[r2SCAN] Ta2Cu [I4/mmm]: unscreened Drude plasma frequency ħω_p = 6.24 eV, lowest bare plasma energy over all polarisations = 4.66 eV, lowest plasmon energy = 20.19 eV, plasmonic quality factor −ε_1/ε_2 at 633 nm = 0.11, α_s (opaque sample) = 36 %, VLT (10 nm film) = 23 %
[r²SCAN+rVV10] Sc4PI5 [C2/m]: unscreened Drude plasma frequency ħω_p = 1.87 eV, lowest bare plasma energy over all polarisations = 0.48 eV, lowest plasmon energy = 9.43 eV, α_s (opaque sample) = 69 %, VLT (10 nm film) = 66 %, hyperbolic bandwidth = 0.71 eV